Simulation summary

When the (102) surface of Na2BeGeO4 (P21/c) (ending in NaO over Na, from the bulk band edges) is calculated with r²SCAN, the IP is 6.00 eV. When a V_{Te} center in indium monotelluride (R3m) (3a (0, 0, 0.49)) is calculated with r²SCAN+rVV10 with HSE06 band edges (remark: further charges may be stable), the trap level Et − Ev (0/2-) is 0.57 eV and the trap depth Ec − Et (0/2-) is 0.44 eV. We ran r²SCAN with HSE06 band edges on a Ba_{K} center in HKNa2O2 (I4mm) and found that its trap level Et − Ev (+/0) is 3.80 eV and its trap depth Ec − Et (+/0) is 0.04 eV. We ran r²SCAN+rVV10 on a (10-2) slab of BaSb2 (P21/m) (outermost layer Sb, subsurface BaSb) and found that its surface energy is 0.48 J/m2. When an As_{Ge} center in GeS7Sb4 (P21/m) is calculated with r²SCAN+rVV10 with HSE06 band edges, the emission FWHM at 300 K for hole capture in charge state -1 is 0.30 eV. When the (011) surface of SrAu2 (Imma) (ending in Au over SrAu) is calculated with r²SCAN, the electron work function is 3.39 eV. When a (10-116) slab of ordered CdSe0.25S0.75 (R3m) (outermost layer Cd4SeS3, subsurface Cd4SeS3, from the bulk band edges) is calculated with r²SCAN+rVV10, the IP is 6.00 eV. When a neutral O vacancy in Hf3TiO8 (P-1) (site 2i at 0.44 0.16 0.83, O-rich) is calculated with r²SCAN, the formation energy is 5.80 eV.